First-principles data

| formula | symmetry | system | experimental value | theory | remark | result |
|---|---|---|---|---|---|---|
| ScHfSi | Amm2 | - | - | r2SCAN | the magnetic order is undecided | maximum local magnetic moment 0.14 μ_B; magnetisation μ_0M 0.06 T; abs(P(E_F)) 12 %; energy of the lowest non-ferromagnetic order relative to the ferromagnetic state 1 meV per magnetic atom |
| K₂SrCdSb₂ | Pmc2₁ | - | - | HSE06 | - | computed bandgap energy 0.9 eV |
| TiMn₂Rh | P4/nmm | - | - | r2SCAN | - | volumetric mass density 7.31 g/cm³; energy above the convex hull of competing phases 83 meV atom⁻¹; crystal binding energy relative to isolated atoms 4.52 eV atom⁻¹; DOS at E_F 0.56 per eV per atom |
| Ti5Co8Rh2In5 | I4/m | - | - | r2SCAN | - | excess volume of the spin-polarised over the non-spin-polarised state 3.03 %; magnetic deformation proxy 0.62 % |
| Li4Ca2MgSi2N6 | C2/m | (20-1) surface | - | r2SCAN | - | surface energy γ 0.8 J/m^2 |
| TcCCl₇ | C2/m | - | - | r2SCAN+rVV10 | - | formation energy per atom -0.7 eV atom⁻¹ |
| CuSnO₃ (copper stannate) | R3̄c | - | - | r2SCAN+rVV10 | - | magnetic moment per atom 0.0 μB/atom |
| ScGa₄ | I4/mmm | treated as non-magnetic | - | r2SCAN | - | volumetric mass density 6.13 g/cm³; crystal binding energy relative to isolated atoms 3.46 eV atom⁻¹; DOS at E_F 0.294 per eV per atom |
| Pb₃CdTeSe₃ | Pm3̄m | - | - | r2SCAN+rVV10 | - | volumetric mass density 7.84 g/cm³; energy above the convex hull of competing phases 115 meV atom⁻¹; crystal binding energy relative to isolated atoms 3.16 eV atom⁻¹; DOS at E_F 0.09 per eV per atom |
| In₂SnS₅ | P1̄ | - | - | r2SCAN+rVV10 | - | volume 24 Å³ per atom |
| Ba₄CaGe | P4/nmm | - | - | r2SCAN | the magnetic order is undecided | magnetic moment per atom 0.0 μB/atom |
| SeO₂ (selenium dioxide) | Cmce | treated as non-magnetic | SeO2 (downeyite, P42/mbc): density 4.161 g/cm³ (X-ray) | r2SCAN+rVV10 | - | volumetric mass density 3.77 g/cm³; crystal binding energy relative to isolated atoms 3.52 eV atom⁻¹ |